O₂₄Ti₁₁Zr in No. 8; r²SCAN; ΔHf -3.35 eV/atom
RuPt2 in P63/mmc; r²SCAN+rVV10; ΔHf 0.04 eV/atom